Calculations on LaCo2Ge2 (I4/mmm) (on the lattice of LaAu2Ge2) with DFT-PBEsol yield a net moment of 0.32 μB per atom. Calculations on lanthanum iron fluoride (LaFeF$_{6}$) (Fm$\bar{3}$m, #225) (ε$_{biax}$ = +1.6% in the (110) plane, all other strains zero) with PBEsol+U yield a net moment of 0.62 μB per atom. With PBEsol+SOC, we obtain for magnesium cadmium vanadium oxide (MgCdVO$_{4}$) (Cm, #8) a net moment of 0.14 μB per atom. With DFT-r2SCAN, we obtain for MoTeS4 (P2/m) a net moment of 0.33 μB per atom. Calculations on VGaF6 (R-3) (+1.5% biaxial strain in the (0001) plane) with TM yield a net moment of 0.25 μB per atom. Calculations on Sc3CoIn2 (P4/mmm) (+2.4% biaxial strain in the (110) plane, other dimensions held) with DFT-r2SCAN yield a net moment of 0.11 μB per atom. With DFT-HSE06, we obtain for intermetallic TiAg (Pm$\bar{3}$m, #221) a net moment of 0.68 μB per atom. Calculations on intermetallic FeCo$_{2}$Rh (I$\bar{4}$m2, #119) (under 4 GPa pressure) with PBEsol+SOC yield a net moment of 1.63 μB per atom. Calculations on nickel indium fluoride (Ni$_{2}$InF$_{8}$) (C2/m, #12) with DFT-r2SCAN (remark: not the ground state) yield a net moment of 0.45 μB per atom. With TASK, we obtain for VInSbF$_{6}$ (P3, #143) a net moment of 0.33 μB per atom. Calculations on iron zinc telluride (FeZn$_{3}$Te$_{4}$) (P$\bar{4}$2m, #111) with DFT-PBEsol yield a net moment of 0.00 μB per atom. With DFT-PBEsol, we obtain for intermetallic RhNiCuSn (F$\bar{4}$3m, #216) (in the RhNiCuGa lattice) (remark: doubtful) a net moment of 0.00 μB per atom.